Computed values

Na$_{4}$Ni$_{5}$O$_{10}$ (P-1) by HSE → magnetic moment per atom 0.00 Bohr magnetons per atom